DFT results

At the r2SCAN meta-GGA level, Zn₂TlCs₂F₇ in I4/mmm shows a ΔE(VB1–VB2) of 0.52 eV.